Computed values

Q: What does ωB97M-V/SMD//B3LYP-D4 give for HF2⁻ attack on a Si(OH)3-N(CH3)2 cluster representing SiCN with Si–N bond rupture in aqueous medium (explicit solvation by 3 further H2O, 1 mol dm⁻³ etchant, by an associative mechanism) (remark: this method missed its lab check; ωB97M-V's Si-N barriers are far below those from measured etch rates)?
A: The electronic part (gas phase) of the Gibbs activation barrier at 25 °C is 29.3 kJ mol⁻¹, the continuum solvation contribution to the Gibbs energy of activation at 25 °C is -13.4 kJ mol⁻¹, the ZPE part of the Gibbs barrier (25 °C) is 4.1 kJ mol⁻¹, the thermal enthalpy component of the free energy barrier at 25 °C is -2.2 kJ mol⁻¹ and the entropic barrier −TΔS‡ at 25 °C is 5.3 kJ mol⁻¹.

Q: What does TASK on r2SCAN geometries give for rhombohedral InGaZnO4 (R3m) with Ti substituting for 11.1% of the In (1.4×10²¹ dopants per cm³) (Ga and Zn on separate crystal planes, periodically arranged neutral dopants, cell fixed to the undoped r2SCAN one, spin-orbit interaction omitted) (remark: not checked against measurements; dopant states pin the Fermi level, so the carrier count is an estimate)?
A: The host-core-aligned shift of the valence band maximum (VBM) with doping is 0.005 eV, the band-unfolding weight of the VBM state is 99 %, the fraction of the valence band edge state on titanium is 0.0 %, the VB edge exchange splitting (minority spin minus majority spin) is 0.000 eV, the CBM energy of the doped crystal relative to the pristine CBM, after alignment at the host cores is 0.098 eV and the CBM spectral weight is 94 %.

Task: estimate the r2SCAN on HSE06 geometries result for Nb on a lattice site in Si (charge -1, spin 1, about Td symmetry, nucleus: Nb with 4 Si at 2.50 Å, part of the defect and with the most spin) (remark: transition-metal guests' couplings missed their lab check; much of the isotropic part may be the PAW potential's error; the PAW potential put a test molecule's isotropic part far off; the orbital term is left out, and may be large; in a test radical the isotropic part was over 25% off the all-electron value).
Answer: isotropic HFCC of niobium-93 1.90 MHz

Task: estimate the rev-vdW-DF2 on r2SCAN+rVV10 geometries result for the reaction Hf-O + H2 → Hf-H + H-O of one molecule with one Hf-O bond in HfSiO4 glass (averaged over 3 representative bonds) (remark: barely checked against measurements; a learned potential made the glass; probably about 0.2 eV too low, to judge by coupled cluster on molecules; the search is unsure in glasses with a metal; at some sites the attacked bond doesn't fully break).
Answer: TS energy (relative to the isolated molecule and bare glass) 1.93 eV

Task: estimate the GGA-PBEsol result for Sb on a lattice site in Cu (remark: this method missed its lab check).
Answer: relaxation volume 11.1 Å3, biaxial strain coefficient of the formation energy, (111) plane, tensile strain positive -148 meV/% and dE_f/dε (uniaxial stress ∥ [100], tensile ε > 0) -20 meV/%

Task: estimate the PBEsol on HSE06 geometries result for an O interstitial in monoclinic HfO2 (charge +1, spin 1/2, about C1 symmetry, nucleus: O with 3 Hf at 2.07 to 2.13 Å and 1 O at 2.20 Å, 2.2 Å from the atom with the most spin).
Answer: ¹⁷O A_iso -22.8 MHz, ¹⁷O dipolar hyperfine coupling T (A∥ = a_iso + 2T) -32.9 MHz, ¹⁷O quadrupole coupling constant -2.26 MHz and Voronoi spin population of the atom 0.207 electrons

Task: estimate the ωB97M-V//ωB97X-D3(BJ) result for the gas-phase ion-pair formation e⁻ + NbO(OH)3 → Nb(OH)3⁺ + O⁻ + e⁻ (remark: not checked against measurements).
Answer: Eth (thermochemical, 0 K) 12.55 eV

Task: estimate the transition-state theory on rev-vdW-DF2//r2SCAN+rVV10 result for the reaction MoCl5 → MoCl4* + Cl* at a full inhibitor layer of 1-hexyne (bound by BuCCH → C6H9* + ½ H2; 5.9 per nm²) on clean (110) facet of Mo (1.54 nm² surface unit cell, gas-phase pressure of 10 Pa) (remark: not checked against measurements; a structure isn't fully relaxed; from a constrained structure, not a true saddle; the top may be a constrained point on the way into the layer; with estimated vibrations).
Answer: log10 of the reactive sticking coefficient at 400 °C -27.2